Simulation summary

1. non-crystalline In–Ga–Zn oxide with [In]:[Ga]:[Zn] = 2:2:1, O atom (bonded to 1 In, 1 Ga and 2 Zn; 3.24 Å from the defect) at interstitial H (charge -1; as a hydroxyl; nearest metals Zn at 2.5 Å, Ga at 2.5 Å, In at 2.7 Å, Ga at 2.8 Å and Ga at 2.8 Å): DFT-r2SCAN (remark: such values missed their lab check; a learned potential made the glass; metals trap two of the electrons, and in HSE06 such forms are almost never as stable as charge +1) C_Q(¹⁷O) -1.95 MHz, asymmetry parameter of the nuclear quadrupole interaction 0.88
2. zirconium solute at the Σ11[11̄0](113) symmetrical tilt grain boundary in face-centered cubic copper, one impurity atom per 0.85 nm²: DFT-r2SCAN (remark: this method missed its lab check) lowest segregation energy, referenced to a substitutional site in bulk Cu (negative values favour segregation) -0.45 eV
3. gaseous WCl5(PMe3): ωB97M-V//PBE0-D3(BJ) ground-state multiplicity 2
4. NiAl(110) surface carrying 13.0 adsorbed bromine atoms per nm², with no adsorbates beforehand, reaction HBr(g) → Br(surface) + 1/2 H2(g), periodic surface cell, 0.92 nm² in area: r2SCAN+rVV10 (remark: this method missed its lab check; a rebuilt layer, which a real surface needn't reach) ΔE_r averaged over coverage from 0 to this value -1.12 eV
5. aqueous-phase [Ga(C₅HF₆O₂)(H₂O)₄]2+, octahedral, singlet, ligand bound by 2 carbonyl O; ligand, in any protonation state: hexafluoroacetylacetonate: B3LYP-D4/C-PCM with 12 explicit outer waters mean bond length from Ga to the ligand's carbonyl O 1.995 Å, ⟨r(Ga–OH2)⟩ 1.996 Å, number of hydrogen bonds donated to outer-sphere water molecules 8, number of H-bonds accepted from outer-shell waters 0.00
6. 3C-SiC (space group F4̄3m, cubic), Tiᵢ center, at the global minimum of its migration energy profile: DFT-HSE06 (remark: not checked against measurements) principal value of the isotropic elastic dipole tensor, P, for q = +4 and E_F = E_VBM (positive = expansive) 23.6 eV
7. heavily boron-doped Si₃Ge (P-4m2) with 12.5% germanium-site substitution (1.5×10²¹ cm⁻³), ordered alloy, neutral dopants in a periodic supercell, undoped r2SCAN lattice parameters, without SOC: DFT-r2SCAN (remark: not checked against measurements) shift of the lowest split CBM level upon doping 0.124 eV, lowest-sublevel spectral weight of the split conduction band minimum (CBM) 83 %, doping-induced shift of the second-lowest level of the split conduction band edge 0.426 eV, Bloch spectral weight of the next-to-lowest level of the split CB edge 16 %
8. monoclinic HfO₂, Sn_Hf-V_O pair, charge -1, spin 1/2, on the O site with 3 Hf at a mean 2.08 Å, about C1 symmetry, nucleus: Hf with 6 O at 2.03 to 2.19 Å, 3.4 Å from the atom with the most spin: r2SCAN on HSE06 geometries (remark: the isotropic part lacks core polarization) isotropic component of the ¹⁷⁷Hf hyperfine tensor 85.9 MHz, axial hyperfine constant b of hafnium-177 with A∥ = a + 2b 5.61 MHz
9. amorphous Si3N4 with 4.3 NH2 and 4.3 NH per nm², reaction N-H* + MoO2Cl2 → N-MoO2Cl* + HCl at a full inhibitor layer of pinacolborane (bound by HBpin + H* → BC6H12O2* + H2; 1.7 per nm²), less one molecule per cell,, 1.16 nm² cell: optB88-vdW//r2SCAN+rVV10 (remark: not checked against measurements; its edge-sharing tetrahedra may be unusually reactive; one patch of a glass that a learned potential made; the slab has a lower form) transition-state energy relative to the separated reactants -0.26 eV, E_a from the adsorbed state 1.25 eV, ΔE_r for forming the adsorbed products from the non-interacting reactants -0.65 eV, energy of the separated products relative to the separated reactants -0.13 eV
10. gaseous HfF4(PH3), name: tetrafluoro(phosphine)hafnium: ωB97M-V//ωB97X-D3(BJ) cation relaxation energy, E(relaxed) − E(at neutral geometry), for a cation in loosely bound fragments -1.88 eV
11. low-density amorphous InGaZnO₄ (5.53 g/cm³), O atom (bonded to 1 In, 1 Ga and 1 Zn; 3.69 Å from the defect) at interstitial H (charge -1; as a hydroxyl; nearest metals Ga at 2.4 Å, Zn at 2.5 Å, Ga at 2.7 Å, In at 2.9 Å and Zn at 3.0 Å): LAK on r2SCAN geometries (remark: such values missed their lab check; a learned potential made the glass; metals trap two of the electrons, and in HSE06 such forms are almost never as stable as charge +1; includes a lasting rearrangement of the glass) C_Q(¹⁷O) 4.45 MHz
12. interstitial C solute at the asymmetric θ-CuAl₂ grain boundary with boundary planes (5̄ 3̄ 4) and (3̄ 2 1) and misorientation angle 31°, site ranked 50 of 95 by stability with a machine-learned interatomic potential (1 = most stable), 0.91 solute atoms/nm²: DFT-r2SCAN (remark: not checked against measurements) energy of segregation from the most favourable site in bulk CuAl₂ (negative if exothermic) 0.32 eV